Simulation summary

Be2 F4 Li3 O4 P1 (I-4, tetragonal) by the Bethe-Salpeter equation (on r²SCAN's bands) -> BSE-calculated electron–hole binding energy of the lowest-lying spin-singlet exciton 1.710 eV, E(first bright exciton) − E(S_1) 724 meV, E(first non-dark singlet) − E(S_1) 80 meV, total oscillator strength density of the lowest-lying bright exciton 0.24 per nm³, f_osc (first bright exciton, optimal polarization) 0.7 per nm³, singlet–triplet energy gap ΔE_ST 214.8 meV
B2 Hf1 O6 Sr1 (R3, rhombohedral) by the Bethe-Salpeter equation (on r²SCAN's bands) -> BSE-calculated electron–hole binding energy of the lowest-lying spin-singlet exciton 1.372 eV, E(first bright exciton) − E(S_1) 0.000 meV, E(first non-dark singlet) − E(S_1) 0.000 meV, singlet–triplet energy gap ΔE_ST 220.9 meV